First-principles data

AlTi3N4 (Pm-3m); r²SCAN; position of the reflectivity dip: 460 nm; reflectance R(λ_dip): 13 %
rubidium copper tantalum selenide Rb2CuTaSe4 (#70); r2SCAN+rVV10; electron effective mass along a: 1.1 mₑ; electron effective mass m_e* along the b direction: 3.2 mₑ; electron effective mass along the c axis: 16 mₑ
TiMgSiO5 (#9); r²SCAN; bulk modulus: 110 GPa
Cu-Au-Zn compound CuAuZn3 (#11); r²SCAN; average net Bader charge per Cu atom: -0.17 e; average net Bader charge per Au atom: -0.62 e; average net Bader charge per Zn atom: 0.26 e
potassium cobalt protactinium oxide K2Co2PaO6 (#1); r2SCAN+U; ΔH_f: -2.19 eV atom⁻¹
Sr-Cu-Sn compound Sr3Cu2Sn7 (#65); r²SCAN; absorption cross section per unit volume of a small sphere in water from 400 to 700 nm: 18 μm²/μm³; absorption cross section per unit volume of a small sphere in water from 700 to 1350 nm: 4.3 μm²/μm³
Sr-Pd-Al-Sn compound SrPd2AlSn (#129); r²SCAN; nearest-neighbour bond length d(Pd–Al): 2.55 Å; nearest-neighbour bond length d(Pd–Sn): 2.67 Å; nearest-neighbour bond length d(Sr–Sn): 3.43 Å
W-Pd-Au compound WPd5Au4 (#123); r²SCAN; ω_p: 5.61 eV; root-mean-square Fermi velocity: 6.32 ×10⁵ m/s; ρ·λ: 10.5 ×10⁻¹⁶ Ω m²; plasma frequency along the direction where it is lowest: 3.92 eV; maximum Drude plasma frequency: 6.29 eV; product of resistivity and electron mean free path along the most favourable axis: 8.20 ×10⁻¹⁶ Ω m²
protactinium titanium oxide PaTi2O6 (#162); r²SCAN; number of electrons in occupied 2p states per O atom: 4.8; occupied O 2p band centre relative to the VBM: -5.18 eV
C7H3Br2NO (#2); r2SCAN+rVV10 shifted to the HSE06 gap; direct optical absorption onset E_onset at 1 μm⁻¹: 4.34 eV; computed absorption edge offset above E_g: 0.05 eV; direct optical absorption onset E_onset at 10 μm⁻¹: 4.38 eV; direct absorption coefficient at 589 nm: 0.00 per μm; ideal solar cell efficiency for a 0.5 μm thick absorber with direct absorption only: 0.0 %
Sr-Ca-Al-Sn compound SrCa4Al5Sn (#187); r²SCAN; electric field gradient (EFG) V_zz at strontium nuclei: -2.68 ×10²¹ V/m²; asymmetry parameter η of the Sr EFG tensor: 0.00; Sr quadrupolar coupling magnitude: 19.8 MHz; highest NQR transition frequency for Sr: 3.30 MHz; electric field gradient (EFG) V_zz at tin nuclei: 8.04 ×10²¹ V/m²; asymmetry parameter η of the Sn EFG tensor: 0.00
Ag2TeS (#1); HSE06; computed E_gap: 1.08 eV
rubidium magnesium sulfide Rb2Mg2S3 (#12); r2SCAN+rVV10 shifted to the HSE06 gap; long-wavelength refractive index: 1.89; ion-clamped dielectric constant: 3.57; real part of the complex refractive index at 589 nm: 1.95; long-wavelength birefringence: 0.012; Δn(589 nm): 0.016; Abbe's number: 23
RhS2O6F2 (#2); r2SCAN+rVV10; magnetization M: 0.00 μ_B/atom
scandium iron silicide ScFe3Si2 (#191); r²SCAN; shear modulus of elasticity: 105 GPa; modulus of elasticity: 256 GPa; Poisson's coefficient ν: 0.22; density: 5.54 g/cm3; bulk modulus: 151 GPa; A^U: 0.14
Li6B4O9 (#14); r²SCAN; bulk modulus B_0: 59 GPa
Y-Ni-Pd compound YNi4Pd (#216); r²SCAN; mean Bader atomic volume of yttrium: 13.0 Å^3; mean Bader atomic volume of nickel: 12.6 Å^3; mean Bader atomic volume of palladium: 17.9 Å^3
T′-phase samarium cuprate; r²SCAN; effective mass of holes in the a–b plane: 0.33 mₑ
titanium molybdenum nitride TiMoN (#129); r²SCAN; N quadrupolar coupling magnitude: 0.087 MHz; highest NQR transition frequency for N: 0.065 MHz
Ca2SBr2 (#166); r2SCAN+rVV10 shifted to the HSE06 gap; ordinary index n_o at 589 nm (E ⊥ c): 1.95; refractive index along the c axis at 589 nm: 1.93
Sr2Pd3Bi3 (Immm); r2SCAN+rVV10; volume: 26.6 Å³/atom
strontium gadolinium cobalt oxide Sr3GdCoO6 (#167); r2SCAN+U shifted to the HSE06 gap; ordinary index n_o at 589 nm (E ⊥ c): 2.02; refractive index along the c axis at 589 nm: 2.12
cesium zinc neptunium fluoride Cs2Zn3NpF12 (#166); r2SCAN+U; nearest-neighbour bond length d(Zn–F): 1.97 Å; nearest-neighbour bond length d(Np–F): 2.18 Å; nearest-neighbour bond length d(Cs–F): 3.20 Å
Cs3RbPu2Br9 (C2/m); r2SCAN+U; ω_p: 0.25 eV; root-mean-square Fermi velocity: 0.52 ×10⁵ m/s; ρ·λ: 447 ×10⁻¹⁶ Ω m²; plasma frequency along the direction where it is lowest: 0.02 eV; maximum Drude plasma frequency: 0.40 eV; product of resistivity and electron mean free path along the most favourable axis: 176 ×10⁻¹⁶ Ω m²
Mg-Rh-Au compound Mg4RhAu3 (#123); r²SCAN; average interband ε₂ between 800 and 2500 nm: 47
colquiriite-type LiSAF; r²SCAN; nearest-neighbour bond length d(Al–F): 1.81 Å; nearest-neighbour bond length d(Li–F): 2.01 Å; nearest-neighbour bond length d(Sr–F): 2.43 Å
Sc-Fe-Pt compound ScFe2Pt9 (#123); r²SCAN; volume: 15.0 Å³/atom
lithium americium titanium oxide LiAmTi2O6 (#26); r²SCAN; hole effective mass along the b axis: 19 mₑ; hole effective mass along the c axis: 42 mₑ
gadolinium nickel copper silicide GdNiCuSi2 (#119); r²SCAN; number of electrons in occupied 3d states per Cu atom: 9.7; DOS-weighted average of E − E_F over occupied Cu 3d states: -3.91 eV; number of electrons in occupied 3p states per Si atom: 3.1; DOS-weighted average of E − E_F over occupied Si 3p states: -3.54 eV
Ba-Pd-In compound BaPdIn6 (#123); r²SCAN; average net Bader charge per Ba atom: 1.22 e; average net Bader charge per Pd atom: -0.86 e; average net Bader charge per In atom: -0.06 e
AlZn2Pt2NiZr3 (#38); r²SCAN; nearest-neighbour bond length d(Ni–Al): 2.42 Å; nearest-neighbour bond length d(Ni–Zn): 2.51 Å; nearest-neighbour bond length d(Pt–Al): 2.69 Å; nearest-neighbour bond length d(Zr–Ni): 2.77 Å; nearest-neighbour bond length d(Zr–Pt): 2.78 Å
vanadium tungsten silicide VW2Si6 (#21); r²SCAN; C11: 440 GPa; C12: 80.4 GPa; C13: 115 GPa; C22: 444 GPa; C23: 114 GPa; C33: 495 GPa